First-principles data

Q: What does harmonic transition-state theory on r²SCAN+rVV10//rev-vdW-DF2 give for the elementary step *Al(N(CH₃)₂)2Cl → *Al(N(CH₃)₂)Cl + *N(CH₃)₂ over the Al-terminated Al₃Ta (110) facet (remark: the same calculation in rev-vdW-DF2 missed its lab check on barriers)?
A: The log10 of the forward rate constant in s⁻¹ (200 °C) is 2.4, the log10 of the forward rate constant in s⁻¹ (300 °C) is 4.3, the log10 of the forward rate constant in s⁻¹ (400 °C) is 5.6, the log10 of the backward rate constant in s⁻¹ (300 °C, per site at unit coverages) is 7.1 and the log10 of the reaction probability per collision from the gas (300 °C) is 0.0.

Q: What does r²SCAN ΔSCF on r²SCAN+rVV10 geometries give for a C atom (bonded to H, 2 C and Ru; one of 4 alike) of intact adsorbed (benzene)(1,3-cyclohexadiene)ruthenium on bare RuAl(110) (coverage 1.00 per nm²) (remark: not checked against measurements; partly dissociated, with a bond stretched by over 18%; at best metastable, as a reacted form is lower)?
A: The core-level C 1s binding-energy shift (relative to C bonded to H, 2 C and Ru in gaseous Ru(C6H6)(chd), 1.41, 1.42 and 2.21 Å from its heavy neighbours, after adding the adsorbate-free surface's work function) is -1.31 eV, the initial-state part of the C 1s shift (relative to C bonded to H, 2 C and Ru in gaseous Ru(C6H6)(chd), 1.41, 1.42 and 2.21 Å from its heavy neighbours, after adding the adsorbate-free surface's work function) is 0.88 eV and the final-state (screening) part of the C 1s shift (relative to C bonded to H, 2 C and Ru in gaseous Ru(C6H6)(chd), 1.41, 1.42 and 2.21 Å from its heavy neighbours, after adding the adsorbate-free surface's work function) is -2.19 eV.

Q: What does r²SCAN+rVV10 give for antipolar orthorhombic (Pbca) HfO2 with Pb on 9.38% of the cation sites and compensating vacancies on 4.69% of the O sites (stress-free, one quasi-random Hf29Pb3O61 cell)?
A: The effective coordination number of Pb is 5.7, the mean bond length of Pb is 2.440 Å, the effective coordination number of Hf is 6.4, the mean bond length of Hf is 2.119 Å, the effective coordination number of O is 3.2 and the mean bond length of O is 2.124 Å.

Task: estimate the B2GP-PLYP-D3(BJ)//ωB97X-D3(BJ) result for the gas-phase dissociative electron attachment e⁻ + IrCp(CO)(NMe3) → IrCp(CO)⁻ + NMe3 (remark: not checked against measurements).
Answer: thermochemical threshold energy at 0 K 0.20 eV

Task: estimate the r²SCAN+rVV10//rev-vdW-DF2 result for the elementary step BHOC(CH₃)(CHC(CH₃)(O))(ads) → acac(ads) + BH(ads) on the Mo(321) surface (acac: acetylacetonate) (remark: not checked against measurements).
Answer: reaction energy (each species adsorbed separately) -0.45 eV

Task: estimate the harmonic transition-state theory on r²SCAN+rVV10//rev-vdW-DF2 result for the reaction Ru(CH3)Cp(CO)2* + O* → Ru(CH3)(CO)2* + cyclo[CH(O)CHCHCHCH]* on Ru(0001) (remark: the same calculation in rev-vdW-DF2 missed its lab check on barriers; only an estimate, as no saddle converged).
Answer: log10 of the forward rate constant in s⁻¹ (200 °C, per site at unit coverages) -6.9, log10 of the forward rate constant in s⁻¹ (300 °C, per site at unit coverages) -3.3, log10 of the forward rate constant in s⁻¹ (400 °C, per site at unit coverages) -0.7 and log10 of the backward rate constant in s⁻¹ (300 °C, per site at unit coverages) 0.6

Task: estimate the PBE0-D3(BJ)//ωB97X-D3(BJ) result for the gas-phase ion-pair formation e⁻ + FeI(CO)4 → FeI(CO)3⁻ + CO⁺ + e⁻ (remark: not checked against measurements; the double hybrid and the other functionals disagree; a ground state's spin is unsure).
Answer: thermochemical threshold energy at 0 K 12.37 eV

Task: estimate the PBEsol result for the band of the scissor of SiH2 bonded to Ge and Si (mixed with the scissor of SiH2 bonded to Si; one mode per cell) at the reacting site after the step Si2H6(g) → Si2H5* + H* (at the two atoms of one dimer (bare Si and bare Ge)) on bare Si(001)-2×1 (A_cell = 2.4 nm²) (remark: not checked against measurements; the product may have lower forms).
Answer: infrared intensity (per cell, field normal to the surface) 43 km/mol

Q: What does transition-state theory on HSE06-D3(BJ)//r²SCAN+rVV10 give for the reaction [C5H7O2]* + Ru(tmm)(CO)3 → [C5H7O2]Ru(tmm)(CO)2* + CO (Ru(tmm)(CO)3 = tricarbonyl(trimethylenemethane)ruthenium) at a full inhibitor layer of acetylacetone (enol) (bound by Hacac + OH* → C5H7O2* + H2O; 2.8 per nm²), less one molecule per cell, on wurtzite CoO(0001) with 5.7 bridging OH per nm² (a model of cobalt's native oxide) (1.40 nm² cell, gas at 10 Pa) (remark: not checked against measurements; a higher saddle may lie on the way; with estimated vibrations)?
A: The log10 of the rate constant of the reaction from the adsorbed state in s⁻¹ (250 °C) is -12.9.

Q: What does r²SCAN-D4/SMD//B3LYP-D4 give for the aqueous cleavage of the In-Sb bond of InCl2(H2O)-SbH2 (a cluster model of InSb) by OH⁻ (3 further explicit waters, etchant at 1 mol/L, an alternative to the lowest path found, hydrolysis) (remark: this method missed its lab check; the metal has fewer neighbors than in many solids, so may react far more easily than its film; the metal may hold too few waters; ωB97M-V's barriers on metals are below measured ones)?
A: The Gibbs energy barrier at 25 °C (largest rise from the reactants or any minimum reached first) is 132.7 kJ/mol.

Task: estimate the rev-vdW-DF2 result for TiCpCl2 adsorbed on Si/Ti-terminated C54-TiSi2(131) (axes a < b < c).
Answer: net Bader charge on the adsorbate -0.19 e, work function change on adsorption (one adsorbate per 1.11 nm²) -0.26 eV and highest harmonic wavenumber of the adsorbate 3159 cm-1

Task: estimate the B2GP-PLYP-D3(BJ)//ωB97X-D3(BJ) result for gaseous MoCl(CO)2⁺ (triplet, cation of: dicarbonylchloromolybdenum) (remark: a ground state's spin is unsure).
Answer: electronic energy of the quintet relative to the triplet 0.24 eV